Computed values

When one CO molecule in hydrogenated amorphous carbon (a-C:H, 36 at.% H, C96H54 cell) (diffusion bottleneck in a single cell, its center 1.78 Å from the closest atom of the guest-free glass, closest contact d(C–H) = 1.85 Å) is calculated with PBE0-D3(BJ) on r2SCAN+rVV10 geometries (remark: not checked against measurements; the glass is a bond-switching model; for the intact gas, which may also react with the glass; a lower path may be missing), the barrier to permeation (highest point of the easiest path through the glass, relative to the free gas) is 1.02 eV and the barrier to diffusion (highest point of the easiest path through the glass, relative to the lowest site) is 1.35 eV.

We ran r²SCAN on an O atom (bonded to 2 In, 1 Ga and 1 Zn; 3.88 Å from the defect) at interstitial H (charge -1; as H on metal; nearest metals Zn at 1.6 Å, Ga at 2.2 Å, Zn at 2.7 Å, Ga at 2.9 Å and In at 3.0 Å) in amorphous In-Ga-Zn oxide (In:Ga:Zn = 1:3:2) (remark: such values missed their lab check; a learned potential made the glass; usually not the lowest form at this charge) and found that its quadrupole coupling C_Q of ¹⁷O is 2.80 MHz and its field-gradient asymmetry η is 0.36.